First-principles data

Q: What does rev-vdW-DF2//r2SCAN+rVV10 give for the reaction Ir* + 2 HCOOH(g) → Ir(HCOO)2(g) + H2(g) at the added Ir atom (originally bonded to 3 Ir) on adatom on Ir(111) (1.59 nm^2 surface supercell) (remark: not checked against measurements; its electronic state is in doubt)?
A: The energy of the overall reaction per atom removed is 2.09 eV.

Q: What does RPBE//r2SCAN+rVV10 give for the reaction In* + 3 F* + Zn(C2H5)2(g) → In vacancy + InF2(C2H5)(g) + ZnF(C2H5)(g) at a top In atom (originally bonded to 6 F) on InF₃(011̄2) (1.17 nm^2 surface supercell) (remark: r2SCAN+rVV10 missed its lab check on which materials etch)?
A: The energy of the overall reaction per atom removed is 2.50 eV.

Q: What does ωB97M-V//r2SCAN+rVV10 give for the reaction La* + 3 F* + 3 SiH4(g) → La vacancy + LaH3(g) + 3 SiH3F(g) at a top La atom (originally bonded to 9 F) on LaF₃(0001) (1.33 nm^2 surface supercell) (remark: r2SCAN+rVV10 missed its lab check on which materials etch)?
A: The energy of the overall reaction per atom removed is 10.55 eV.

Q: What does RPBE//r2SCAN+rVV10 give for the reaction Co* + 2 Cl* + 2 H(Me2amd)(g) → Co vacancy + Co(Me2amd)2(g) + 2 HCl(g) (Me2amd = N,N'-dimethylacetamidinate) at a top Co atom (originally bonded to 5 Cl) on CoCl₂(101̄4) (1.49 nm^2 surface supercell) (remark: r2SCAN+rVV10 missed its lab check on which materials etch; another spin state is close in energy; its electronic state is in doubt)?
A: The energy of the overall reaction per atom removed is 1.56 eV.

Task: estimate the rev-vdW-DF2//r2SCAN+rVV10 result for the reaction Hf* + 4 Cl* + TMEDA(g) → Hf vacancy + HfCl4(TMEDA)(g) (TMEDA = tetramethylethylenediamine) at a top Hf atom (originally bonded to 4 O and 3 Cl) on surface-chlorinated monoclinic HfO₂(1̄11) (Cl coverage: 9.2 atoms/nm²) (1.31 nm^2 surface supercell) (remark: not checked against measurements; includes the strain of a crowded layer; may include a rearrangement of the surface).
Answer: energy of the overall reaction per atom removed -0.84 eV

Q: What does rev-vdW-DF2//r2SCAN+rVV10 give for the etch reaction ZnO(s) + 2 HCl(g) + en(g) → ZnCl2(en)(g) + H2O(g) (en = ethylenediamine) of ZnO bulk (space group P63mc) (remark: only r2SCAN+rVV10 has a lab check's verdict)?
A: The energy of the overall reaction per atom removed is -1.66 eV.

Q: What does rev-vdW-DF2//r2SCAN+rVV10 give for the reaction Al* + 3 F* + 2 NMe3(g) → Al vacancy + AlF3(NMe3)2(g) at a top Al atom (originally bonded to 5 F) on α-AlF₃(011̄2) at the pentacoordinated surface site (1.92 nm^2 surface supercell) (remark: not checked against measurements)?
A: The energy of the overall reaction per atom removed is 1.95 eV.

Task: estimate the rev-vdW-DF2//r2SCAN+rVV10 result for the etch reaction 1/2 Ga2O3(s) + 3 Hacnac(g) → Ga(acnac)3(g) + 1.5 H2O(g) (acnac = 4-iminopent-2-en-2-olate) of bulk Ga2O3 (space group C2/m) (remark: only r2SCAN+rVV10 has a lab check's verdict).
Answer: energy of the overall reaction per atom removed 0.40 eV